First-principles data

| formula | case | functional | remark | result |
|---|---|---|---|---|
| unsupported 6-cation-layer (001) slab cleaved from ferroelectric o-HfO<sub>2</sub> (Pca21) | polar axis [001], 1 × (O → NH) per side per 26 Å², surfaces named by the polarization before relaxation | r²SCAN+rVV10 | not checked against measurements; the film left that phase as it relaxed, and what it became depends on the search | cation interlayer distance d_1,2, counted from the positive polar face 2.618 Å; cation interlayer distance d_2,3, counted from the positive polar face 2.635 Å; cation interlayer distance d_3,4, counted from the positive polar face 2.630 Å; cation interlayer distance d_4,5, counted from the positive polar face 2.635 Å; cation interlayer distance d_5,6, counted from the positive polar face 2.618 Å |
| isolated slab with 5 metal-atom layers built from bulk P42/nmc ZrO<sub>2</sub> in the (001) orientation | indices based on a 3.6 × 3.6 × 5.2 Å unit cell, bare surfaces | r²SCAN+rVV10 | not checked against measurements | interlayer spacing between cation layers 1 and 2 (numbered from the surface, averaged over both faces) 2.649 Å; interlayer spacing between cation layers 2 and 3 (numbered from the surface, averaged over both faces) 2.633 Å |